DFT results

At the RPBE//rev-vdW-DF2 level, the elementary step HCOOH* + * → COOH* + H* on Rh(211) (remark: not checked against measurements) shows a reaction energy for separately adsorbed reactants and products of -0.49 eV.
According to ωB97M-V//r2SCAN+rVV10, the reaction O-H* + HfCl4 → O-HfCl3* + HCl at a full inhibitor layer of butanoic acid (bound by nPrCOOH + OH* → C4H7O2* + H2O; 3.4 per nm²), less one molecule per cell, on amorphous SiO₂ with 4.1×10¹⁴ OH/cm² (surface cell area 1.45 nm²) (remark: not checked against measurements; one patch of a glass that a learned potential made; the separated products may be too high; the slab has a lower form) has an energy of the separated products relative to the separated reactants of -0.72 eV.